Q: What does GGA-PBE give for CuAlCr2S6 (space group R3, No. 146)?
A: The largest local magnetic moment (spin contribution) is 2.450 Bohr magnetons.